Simulation summary

When CdTe [F-43m, no. 216] (stretched along [221], otherwise unconstrained) is calculated with r2SCAN, the strain energy (at 15% tensile strain) is 92.3 meV/atom, the strain energy (at 17.5% tensile strain) is 118.8 meV/atom, the strain energy (at 20% tensile strain) is 145.6 meV/atom, the strain energy (at 22.5% tensile strain) is 171.7 meV/atom and the strain energy (at 25% tensile strain) is 196.1 meV/atom.